Computed values

La2Ni2Sn (C2/c)
functional: r²SCAN
permittivity at 633 nm (ε1): 2.4
permittivity at 633 nm (ε2): 22

Ni3Pd (I4/mmm)
functional: r²SCAN
permittivity at 633 nm (ε1): -16
permittivity at 633 nm (ε2): 23

ZrRhZnAl (F-43m)
functional: r²SCAN
permittivity at 633 nm (ε1): 2.6
permittivity at 633 nm (ε2): 17

TiV3Mo4 (P4/mmm)
functional: r²SCAN
permittivity at 633 nm (ε1): -0.55
permittivity at 633 nm (ε2): 28

Hf2PdCu3Al2 (P3m1)
functional: r²SCAN
permittivity at 633 nm (ε1): 6.5
permittivity at 633 nm (ε2): 19

La2Ge3Si (Pmm2)
functional: r²SCAN
permittivity at 633 nm (ε1): -4.5
permittivity at 633 nm (ε2): 15

LaAl2C2 (P-3m1)
functional: r²SCAN
permittivity at 633 nm (ε1): 7.3
permittivity at 633 nm (ε2): 5.5

Y6WTe2 (P-62m)
functional: r2SCAN+rVV10
permittivity at 633 nm (ε1): -4.9
permittivity at 633 nm (ε2): 20